Calculated properties

Calculations on Zr4Ti4CuAg3 (space group Cm) ((010) biaxial strain, ε = -1.5%) with r2SCAN meta-GGA yield a density of states within about 0.4 eV of the Fermi energy of 0.751 states/eV per atom, an E_strain of 4.337 meV/atom and a mean in-plane stress (negative in compression) of -2.419 GPa. With HSE06 hybrid DFT, we obtain for YAl5B2N8 (space group P3m1) a crystal density of 3.689 g/cc, a ⟨dNN⟩ of 1.785 Å, a length of lattice vector a of 3.056 Å, a lattice parameter c of 19.89 Å and an average distance from the Y site to its 4 nearest neighbors of 2.129 Å.